{"formula": "MnFe2PtNi2", "sg": "C2/m", "xc": "PBEsol", "mean atomic volume [Å3/atom]": 12.0}